Simulation summary

With ωB97X-D3(BJ), we obtain for the gas-phase ligand exchange MoCp2Cl2 + SiH3N(CH3)2 → Mo(N(CH3)2)Cp2Cl + SiH3Cl a transition-state entropy at 298 K and 1 bar (relative to the separated reactants, singlet path, step 1 of 2) of -215.1 J/(mol K) and a zero-point contribution to the transition-state enthalpy (relative to the separated reactants, singlet path, step 1 of 2) of 6.5 kJ/mol.
With ωB97X-D3(BJ), we obtain for the gas-phase ligand-exchange reaction Rh(CH$_2$CHCH$_2$)$_3$ + TiCl$_4$ → Rh(CH$_2$CHCH$_2$)$_2$Cl + Ti(CH$_2$CHCH$_2$)Cl$_3$ a transition-state entropy at 298 K and 1 bar (relative to the separated reactants, singlet path, step 1 of 2) of -190.2 J/(mol K) and a zero-point contribution to the transition-state enthalpy (relative to the separated reactants, singlet path, step 1 of 2) of 4.7 kJ/mol.
With ωB97X-D3(BJ), we obtain for the exchange reaction RhCl3(g) + GeH4(g) → RhHCl2(g) + GeH3Cl(g) (remark: a ground state's spin is unsure) a transition-state entropy at 298 K and 1 bar (relative to the separated reactants, singlet path, step 2 of 2) of -149.8 J/(mol K) and a zero-point contribution to the transition-state enthalpy (relative to the separated reactants, singlet path, step 2 of 2) of 7.9 kJ/mol.
Calculations on the gas-phase ligand exchange Ti(CH3)Br3 + Al(CH3)3 → Ti(CH3)2Br2 + Al(CH3)2Br with ωB97X-D3(BJ) yield a transition-state entropy at 298 K and 1 bar (relative to the separated reactants, singlet path, step 2 of 2) of -188.1 J/(mol K) and a zero-point contribution to the transition-state enthalpy (relative to the separated reactants, singlet path, step 2 of 2) of 6.0 kJ/mol.
With ωB97X-D3(BJ), we obtain for the gas-phase ligand-exchange reaction RhCl(CO)$_2$ + GeH$_4$ → RhH(CO)$_2$ + GeH$_3$Cl a transition-state entropy at 298 K and 1 bar (relative to the separated reactants, singlet path, step 1 of 2) of -153.9 J/(mol K) and a zero-point contribution to the transition-state enthalpy (relative to the separated reactants, singlet path, step 1 of 2) of 6.2 kJ/mol.
With ωB97X-D3(BJ), we obtain for the gas-phase transfer of the allyl ligand from CpMo(CO)2(allyl) to GeH$_4$, yielding CpMo(CO)2H and GeH$_3$CH$_2$CHCH$_2$ a transition-state entropy at 298 K and 1 bar (relative to the separated reactants, singlet path, step 2 of 2) of -146.0 J/(mol K) and a zero-point contribution to the transition-state enthalpy (relative to the separated reactants, singlet path, step 2 of 2) of 3.8 kJ/mol.
Calculations on the gas-phase ligand exchange Co(Me-amd)2 + BH3 → CoH(Me-amd) + BH2N(C(CH3)(NCH3))(CH3) (Me-amd: N,N'-dimethylacetamidinate) with ωB97X-D3(BJ) yield a transition-state entropy at 298 K and 1 bar (relative to the separated reactants, quartet path, step 2 of 2) of -157.1 J/(mol K) and a zero-point contribution to the transition-state enthalpy (relative to the separated reactants, quartet path, step 2 of 2) of 11.5 kJ/mol.
With ωB97X-D3(BJ), we obtain for the gas-phase reaction Hf(CH3)2Cp2 + Si(CH3)(OSiH3)3 → Hf(CH3)3Cp + Si(OSiH3)3(cyclo[CHCHCHCHCH]) (second reactant: a molecular model of a methyl; surface modeled: a low-k organosilicate) a transition-state entropy at 298 K and 1 bar (relative to the separated reactants, singlet path) of -217.6 J/(mol K) and a zero-point contribution to the transition-state enthalpy (relative to the separated reactants, singlet path) of 1.9 kJ/mol.